* Pb4TeSe3 (Pm-3m): DFT-LDA V/N 28.3 Å³/atom
* α-lithium nitride, +1% biaxial strain in the (0001) plane: HSE06 hybrid DFT computed widest band gap in the vicinity of the Fermi level 2.002 eV, computed energy gap between occupied and unoccupied states 2.002 eV [lab value: unstrained Li3N (P6/mmm): band gap = 2.2 eV (300 K)]